Within LAK on r2SCAN geometries, an In atom (bonded to 5 O at 2.06 to 2.25 Å) in a-InGaZnO4 at a low density of 5.53 g/cm³ (defect-free, melt-quenched sample 1) (remark: such values missed their lab check, which had only other elements; a learned potential made the glass) is found to have a quadrupole coupling C_Q of ¹¹⁵In of 272 MHz.